| Formula | Space group | Case | Theory | Remark | Work function [eV] |
|---|---|---|---|---|---|
| Pd5SnSe2 | - | sheet | MS-PBEl | - | 4.7 |
| GaAu<sub>2</sub>LaSi (100) surface | P4/nmm | 4.3 Å thick film | r2SCAN | - | 3.9 |
| Mo<sub>3</sub>W<sub>2</sub>Ta<sub>3</sub> (100) surface | Immm | 8.0 Å thick film | r2SCAN | - | 4.1 |
| NbAlC<sub>2</sub> (10-10) surface | R-3m | 9.0 Å thick film | PBEsol | - | 4.5 |
| iron | - | (0001) slab, roughly 8 Å in thickness, outermost Fe sites occupied by In | LDA+SOC | - | 3.1 |
| NiPt<sub>2</sub>Ge<sub>4</sub> (11-20) surface | R-3m | 3.9 Å thick film | r2SCAN | doubtful: the cells may differ in a second way, such as a distortion that only some of them made, so their differences needn't come from the stated change | 4.7 |
| Sn<sub>6</sub>Ir<sub>4</sub>Zr (001) surface | I-42m | 9.6 Å thick film | LDA | - | 4.6 |
| Sr4Sb2N | - | (100) film, about 10 Å thick (on the ordered crystal's own axes) | HSE06 | - | 3.8 |
| Pt<sub>3</sub>B<sub>2</sub> (10-10) surface | R-3c | 5.1 Å thick film | PBEsol | - | 5.0 |
| VMg<sub>5</sub>O<sub>6</sub> (010) surface | C2/m | 4.5 Å thick film | HSE06 | doubtful: the k-mesh, or the interpolation on it, may be too coarse | 2.9 |
| CoRh<sub>2</sub> | - | (0001) slab, approximately 13 Å thick, {111} in cubic notation | LDA | - | 5.6 |
| CoNiCu6 | R3m | (11-20) surface, 5.0 Å film | r2SCAN | - | 4.4 |
| ordered Zr<sub>0.4</sub>Ti<sub>0.6</sub>N (010) surface | Immm | 4.4 Å thick film | LDA | - | 3.0 |
| Al<sub>5</sub>Ru<sub>6</sub>Nb (001) surface | Immm | 6.4 Å thick film | r2SCAN+SOC | - | 4.7 |
| AlCoTi (001) surface | Cmcm | 8.0 Å thick film | HSE06 | - | 4.2 |
| SnAuBa | - | (11-20) slab, slab thickness of about 12 Å | HSE06 | - | 3.6 |
| NiPt<sub>8</sub> (001) surface | I4/mmm | 3.9 Å thick film | HSE06 | doubtful | 5.6 |
| IrO2 | P42/mnm | (100) surface, 11.2 Å film | LDA | doubtful: the cells may differ in a second way, such as a distortion that only some of them made, so their differences needn't come from the stated change | 6.4 |
| CoFe<sub>4</sub>Mn (11-20) surface | P3m1 | 3.6 Å thick film | PBEsol | doubtful: a missing or small moment may come from starting with too little spin, or none | 4.6 |
| ordered Ba<sub>0.5</sub>Sr<sub>0.5</sub> | - | (001) slab, roughly 10 Å in thickness, outermost Sr sites occupied by Ca | LDA | - | 2.6 |
| TcP<sub>3</sub> (010) surface | Pnma | 7.7 Å thick film | PBEsol | - | 4.7 |
| SbVO<sub>4</sub> (001) surface | P2<sub>1</sub>/c | 10.3 Å thick film | PBEsol | not the ground state | 4.9 |
| Sn<sub>4</sub>VSe<sub>10</sub> | C2/m | isolated sheet, 1-layer | rVV10 | - | 5.8 |
| GaAuMg<sub>6</sub> (100) surface | I4/mmm | 12.3 Å thick film | r2SCAN | - | 3.9 |
| In<sub>3</sub>Rh<sub>7</sub> (100) surface | C2/m | 13.7 Å thick film | PBEsol | - | 4.7 |
| NiPdCo<sub>2</sub> (11-20) surface | P-6m2 | 3.8 Å thick film | HSE06 | - | 4.3 |
| Sc2SnN | P63/mmc | (11-20) surface, 6.5 Å film | r2SCAN+SOC | - | 3.2 |
| Ni<sub>4</sub>Pd<sub>5</sub> (001) surface | Immm | 10.8 Å thick film | PBEsol | - | 5.0 |
| GaZn<sub>2</sub>Rh (0001) surface | P6<sub>3</sub>/mmc | 11.9 Å thick film | PBEsol | - | 4.3 |
| GaZnIr<sub>2</sub> (110) surface | P4/mmm | 10.6 Å thick film | HISS | - | 4.9 |
| Ti<sub>3</sub>SiC | - | (001) slab, about 12 Å thick, orientation given in the ordered crystal's axes, with niobium in place of the outermost titanium | HSE06 | - | 4.0 |
| ScZn2 | P6/mmm | (11-20) surface, 6.4 Å film | r2SCAN+rVV10 | - | 4.3 |